DFT results

[evGW@r²SCAN] sulfur(VI) oxide in P2₁/c, biaxially strained by +3% in the (010) plane, cell otherwise fixed: calculated band gap = 10.43 eV